Computed values

amorphous In-Zn oxide (In:Zn = 1:3), O atom (bonded to 1 In and 4 Zn; 2.91 Å from the defect) at an O vacancy holding two H (charge +2; as one H on metal and a hydroxyl; the missing O was bonded to 1 In and 3 Zn; nearest metals Zn at 2.0 Å, Zn at 2.3 Å, Zn at 2.4 Å, In at 2.4 Å and Zn at 3.2 Å) by LAK on r2SCAN geometries (remark: such values missed their lab check; a learned potential made the glass) → ¹⁷O quadrupolar coupling constant C_Q 1.54 MHz
amorphous form of InGaZnO4, O atom (bonded to 1 In, 1 Ga and 1 Zn; 2.77 Å from the defect) at an O vacancy holding one H (charge +1; as H on metal; the missing O was bonded to 1 Ga and 2 Zn; nearest metals Ga at 1.7 Å, Zn at 2.2 Å, Zn at 2.3 Å, Ga at 3.2 Å and Ga at 3.4 Å) by LAK on r2SCAN geometries (remark: such values missed their lab check; a learned potential made the glass) → ¹⁷O quadrupolar coupling constant C_Q 4.77 MHz
amorphous oxide with a metal composition of In:Ga:Zn = 3:1:1, O atom (bonded to 3 In and 1 Zn at 1.90 to 2.26 Å), sample 2, generated by quenching, no defect introduced by r2SCAN with semicore states (remark: such values missed their lab check; a learned potential made the glass) → ¹⁷O quadrupolar coupling constant C_Q -1.62 MHz
amorphous oxide with a metal composition of In:Ga:Zn = 1:1:2, O atom (bonded to 2 In and 2 Zn; 2.62 Å from the defect) at an O vacancy holding two H (charge +2; as one H on metal and a hydroxyl; the missing O was bonded to 3 In and 1 Zn; nearest metals Zn at 1.9 Å, In at 2.0 Å, In at 2.3 Å, In at 2.9 Å and Zn at 3.7 Å) by LAK on r2SCAN geometries (remark: such values missed their lab check; a learned potential made the glass) → ¹⁷O quadrupolar coupling constant C_Q 2.60 MHz
amorphous oxide with a metal composition of In:Ga:Zn = 4:2:3, O atom (bonded to 1 In and 2 Zn; 3.56 Å from the defect) at an O vacancy holding one H (charge +1; as H on metal; the missing O was bonded to 3 In and 1 Zn; nearest metals In at 2.1 Å, In at 2.3 Å, Zn at 2.3 Å, In at 2.4 Å and Zn at 3.2 Å) by LAK on r2SCAN geometries (remark: such values missed their lab check; a learned potential made the glass) → ¹⁷O quadrupolar coupling constant C_Q 3.82 MHz
amorphous In-Ga-Zn oxide (In:Ga:Zn = 2:1:2), O atom (bonded to 3 In and 1 Zn at 2.02 to 2.24 Å), defect-free, quenched sample 2 by HSE06 on r2SCAN geometries (remark: such values missed their lab check; a learned potential made the glass) → ¹⁷O quadrupolar coupling constant C_Q -2.42 MHz
amorphous oxide with a metal composition of In:Ga:Zn = 5:1:6, O atom (bonded to 2 In and 2 Zn; 3.01 Å from the defect) at interstitial H (charge -1; as a hydroxyl; nearest metals In at 2.2 Å, Zn at 2.4 Å, Zn at 2.5 Å, In at 2.5 Å and In at 2.9 Å) by HSE06 on r2SCAN geometries (remark: such values missed their lab check; a learned potential made the glass; metals trap two of the electrons, and in HSE06 such forms are almost never as stable as charge +1; includes a lasting rearrangement of the glass) → ¹⁷O quadrupolar coupling constant C_Q 2.22 MHz
amorphous oxide with a metal composition of In:Ga:Zn = 10:1:1, O atom (bonded to 2 In and 1 Zn; 3.82 Å from the defect) at an O vacancy holding one H (charge +1; as H on metal; the missing O was bonded to 4 In; nearest metals In at 2.0 Å, In at 2.3 Å, In at 2.6 Å, In at 2.7 Å and Ga at 3.4 Å) by LAK on r2SCAN geometries (remark: such values missed their lab check; a learned potential made the glass) → ¹⁷O quadrupolar coupling constant C_Q 3.70 MHz